{"compound": "GeHfN2O", "space_group": "Cm, #8", "method": "PET-MAD-S 1.6+D3(BJ) (machine-learned potential)", "remark": "without LO-TO splitting", "highest optical phonon frequency at Γ [cm⁻¹]": 919}
{"compound": "zinc gallium selenide (Zn3Ga2Se6)", "space_group": "R3, #146", "system": "+2% uniaxial deformation along [0001], cell otherwise fixed", "method": "DFT-PBEsol", "remark": "without LO-TO splitting", "highest optical phonon frequency at Γ [cm⁻¹]": 245}